Within r²SCAN, La2IrPdAu (P4/nmm, #129) is found to have a states at Fermi level with spin-orbit coupling of 0.35 per eV per atom.

Pd8Al2Sn (Immm, #71) was studied in r²SCAN, where its states at Fermi level with spin-orbit coupling equals 0.31 per eV per atom.